- alpha-aluminum(III) oxide (R-3c, No. 167), complex formed by substitutional Ge on the Al site and a missing Al atom, charge -2, atom: O with 3 Al at 1.76 to 1.84 Å, 2.1 Å from the defect: r²SCAN ΔSCF (remark: such values missed their lab check) O 1s BE shift vs. pristine crystal -1.67 eV, O 1s initial-state CLS vs. defect-free bulk -1.87 eV, ΔE<sub>B</sub>(O 1s) due to final-state effects (vs. the pristine host) 0.20 eV
- o-phase Hf<sub>0.5</sub>Zr<sub>0.5</sub>O<sub>2</sub> with W(001) top and bottom electrodes and 6.0 added O per nm², O atom (bonded to 1 W at 1.92 Å and 2 Zr at 2.09 Å; 1.7 Å into the orthorhombic Hf0.5Zr0.5O2 from the electrode's outer plane that the polarization points towards) in a stack: r²SCAN ΔSCF (remark: atoms' shifts narrowly missed their lab check; one small model of the interface; the stack has a lower, rebuilt form; the shift's zero is unsure by a few tenths of an eV) ΔE<sub>B</sub>(O 1s) relative to the average at 3–5.5 Å from the metal in orthorhombic Hf<sub>0.5</sub>Zr<sub>0.5</sub>O<sub>2</sub> -0.35 eV
- Al<sub>2</sub>SiO<sub>5</sub> film on the GaN(0001) substrate, O atom (bonded to 3 Al at 1.78 to 1.81 Å; 5.2 Å into the amorphous Al2SiO5 from the interface at the N face (000-1) of GaN) in a stack: r²SCAN ΔSCF on HSE06 geometries (remark: atoms' shifts narrowly missed their lab check; one small model of the interface) ΔBE(O 1s) vs. the amorphous Al<sub>2</sub>SiO<sub>5</sub> interior mean -0.10 eV
- glassy InGaZnO<sub>4</sub>, O atom (neighbours Ga at 1.91 Å (which has 4 O), Ga at 2.01 Å (4 O), Zn at 2.07 Å (5 O), In at 2.16 Å (5 O); 2.56 Å from the defect) at an O vacancy holding one H (charge +1; as H on metal; the missing O was bonded to 3 In and 1 Ga; nearest metals Ga at 1.9 Å, In at 2.2 Å, In at 2.4 Å, In at 2.6 Å and Ga at 3.6 Å): HSE06 ΔSCF on r²SCAN geometries (remark: not checked against measurements; a learned potential made the glass; without the cell's charged background, about 0.2 eV higher per unit of positive charge) core-electron binding energy shift ΔCEBE of O 1s from the O mean in the defect-free film 0.88 eV
- amorphous 1:2:1 indium-gallium-zinc oxide, O atom (neighbours Ga at 1.83 Å (which has 4 O), In at 2.10 Å (6 O), In at 2.14 Å (5 O)), non-defective cell, melt-quench realization 4: HSE06 ΔSCF on r²SCAN geometries (remark: not checked against measurements; a learned potential made the glass) core-electron binding energy shift ΔCEBE of O 1s from the O mean in the defect-free film -0.02 eV
- In-Ga-O in the amorphous phase (In:Ga at. ratio 1:2), O atom (of a hydroxyl; neighbours In at 2.13 Å (which has 6 O), In at 2.19 Å (5 O), In at 2.30 Å (6 O); H at 1.000 Å; 1.0 Å from the defect) at interstitial H (charge +1; as a hydroxyl; nearest metals Ga at 2.5 Å, In at 2.6 Å, In at 2.6 Å, In at 2.9 Å and In at 2.9 Å): r²SCAN ΔSCF (remark: a learned potential made the glass; includes a lasting rearrangement of the glass; without the cell's charged background, about 0.2 eV higher per unit of positive charge) core-electron binding energy shift ΔCEBE of O 1s from the O mean in the defect-free film 1.09 eV
- zircon-type hafnium(IV) silicate, complex formed by substitutional N on the O site and a missing O atom, charge +1, atom: O with 2 Si at 1.65 to 1.83 Å and 1 Hf at 2.25 Å, 3.0 Å from the defect: HSE06 ΔSCF on r²SCAN geometries (remark: such values missed their lab check) O 1s BE shift vs. pristine crystal 1.14 eV
- amorphous In-Ga-Zn oxide (In:Ga:Zn = 10:1:1), O atom (of a hydroxyl; neighbours In at 2.18 Å (which has 5 O), In at 2.19 Å (5 O); H at 0.982 Å; 0.98 Å from the defect) at interstitial H (charge +1; as a hydroxyl; nearest metals In at 2.6 Å, In at 2.6 Å, In at 3.0 Å, In at 3.1 Å and In at 3.2 Å): r²SCAN ΔSCF (remark: a learned potential made the glass; includes a lasting rearrangement of the glass; without the cell's charged background, about 0.2 eV higher per unit of positive charge) core-electron binding energy shift ΔCEBE of O 1s from the O mean in the defect-free film 1.10 eV
- amorphous 1:1:4 indium-gallium-zinc oxide, O atom (neighbours Ga at 1.86 Å (which has 4 O), Zn at 1.94 Å (4 O), In at 2.21 Å (5 O); 2.61 Å from the defect) at an O vacancy (charge +2; the missing O was bonded to 2 In and 2 Zn; nearest metals Zn at 2.4 Å, In at 2.4 Å, In at 2.4 Å, Zn at 2.9 Å and Zn at 3.4 Å): r²SCAN ΔSCF (remark: not checked against measurements; a learned potential made the glass; without the cell's charged background, about 0.2 eV higher per unit of positive charge) core-electron binding energy shift ΔCEBE of O 1s from the O mean in the defect-free film 0.61 eV
- SiO<sub>2</sub>-covered Si(001) strained by 1.5% in biaxial compression, O atom (bonded to 2 Si at 1.61 to 1.68 Å with an angle of 131°; 3.1 Å from the defect's centre; 1.5 Å into the amorphous SiO2 from the interface) at a Si dangling bond (backed by three Si, a centre of the Pb family) (charge -1; 0.7 Å into the Si from the interface) in a stack: r²SCAN ΔSCF on HSE06 geometries (remark: atoms' shifts narrowly missed their lab check; one small model of the interface) O 1s binding energy shift relative to the average inside the defect-free amorphous SiO<sub>2</sub> -1.51 eV
- non-crystalline HfO<sub>2</sub> layer over a non-crystalline InGaZn<sub>4</sub>O<sub>7</sub> underlayer, O atom (bonded to 3 Hf at 2.04 to 2.21 Å; 1.8 Å into the amorphous HfO2 from the interface) in a stack: HSE06 ΔSCF (remark: atoms' shifts narrowly missed their lab check; one small model of the interface; includes this model's interface dipole) ΔBE(O 1s) vs. the amorphous InGaZn<sub>4</sub>O<sub>7</sub> interior mean -0.48 eV
- amorphous HfO2 between TiN(001) electrodes with 5.2 more O per nm², O atom (bonded to 1 H at 0.97 Å, 1 Ti at 2.20 Å and 2 Hf at 2.33 to 2.35 Å; bonded to the added H; 2.1 Å into the amorphous HfO2 from the electrode's outer plane) at H on O's site (2.6 Å into the amorphous HfO2 from the electrode's outer plane) in a stack: PBEsol ΔSCF on r²SCAN geometries (remark: atoms' shifts narrowly missed their lab check; one small model of the interface; the stack has a lower, rebuilt form; atoms move off their sites; the shift's zero is unsure by a few tenths of an eV) E<sub>B</sub>(O 1s) − ⟨E<sub>B</sub>⟩(O 1s in defect-free amorphous HfO<sub>2</sub>, 3–5.5 Å from the metal) 1.65 eV, initial-state O 1s binding-energy shift with respect to the mean peak position 3–5.5 Å from the metal in amorphous HfO<sub>2</sub> without the defect 1.32 eV, final-state (screening) contribution to the O 1s binding-energy shift with respect to the mean peak position 3–5.5 Å from the metal in amorphous HfO<sub>2</sub> without the defect 0.33 eV
- adsorbate-free Cu (111) facet, O atom (in CO; bonded to C) of reacted tricarbonyl(1,3-cyclohexadiene)ruthenium (split into C8H8O2Ru (on Cu) and CO (on Cu)), adsorption density 1.14 nm⁻²: r²SCAN ΔSCF on r²SCAN+rVV10 geometries (remark: not checked against measurements; other products may be lower) core-level O 1s binding-energy shift (relative to O bonded to C in gaseous Ru(chd)(CO)3, after adding the adsorbate-free surface's work function) -2.93 eV, initial-state part of the O 1s shift (relative to O bonded to C in gaseous Ru(chd)(CO)3, after adding the adsorbate-free surface's work function) 0.34 eV, final-state (screening) part of the O 1s shift (relative to O bonded to C in gaseous Ru(chd)(CO)3, after adding the adsorbate-free surface's work function) -3.27 eV
- film of HfO<sub>2</sub> on SiO<sub>2</sub>-covered Si(110), O atom (bonded to 1 Si at 1.60 Å and 1 Hf at 1.94 Å with an angle of 142°; 3.3 Å from the defect's centre; 1.3 Å into the amorphous SiO2 from the SiO2/HfO2 interface nearest the channel's lower face) at interstitial H (charge -1; 2.3 Å into the amorphous SiO2 from the SiO2/HfO2 interface nearest the channel's lower face) in a stack: PBEsol ΔSCF on HSE06 geometries (remark: atoms' shifts narrowly missed their lab check; one small model of the interface; a bond of the stack has broken) O 1s CLS vs. the average BE in the interior of the defect-free a-SiO<sub>2</sub> layer atop the channel -1.14 eV, initial-state part of the O 1s shift (relative to the mean line inside the amorphous SiO2 on the channel's upper face without the defect) -0.78 eV, final-state (screening) part of the O 1s shift (relative to the mean line inside the amorphous SiO2 on the channel's upper face without the defect) -0.36 eV
- hydroxylated α-cristobalite SiO<sub>2</sub>(101) (single silanols, 4.9 OH/nm²), O atom (in C10H25HfN2O; bonded to C and Hf; accepting an H bond from O) of the adsorbed product of the step O-Hf(NEtMe)3* + tBuOH → O-Hf(NEtMe)2(OtBu)* + HNEtMe (earlier: Hf(NEtMe)4 binds at O-H and loses NEtMe as HNEtMe), adsorption density 0.61 nm⁻²: PBEsol ΔSCF on r²SCAN+rVV10 geometries (remark: not checked against measurements; the product may have lower forms) core-level O 1s binding-energy shift (relative to O bonded to H and C in gaseous tBuOH) -1.92 eV
- amorphous HfO2 on monolayer MoS2, O atom (bonded to 4 Hf at 2.12 to 2.43 Å; 3.1 Å into the amorphous HfO2 from the interface) in a stack: PBEsol ΔSCF on HSE06+D3(BJ) geometries (remark: atoms' shifts narrowly missed their lab check; one small model of the interface) ΔBE(O 1s) vs. the amorphous HfO<sub>2</sub> interior mean 0.02 eV, initial-state O 1s CLS (vs. a-HfO<sub>2</sub> interior average) 0.03 eV, final-state contribution to the O 1s core-level shift relative to the mean line inside the amorphous HfO<sub>2</sub> -0.01 eV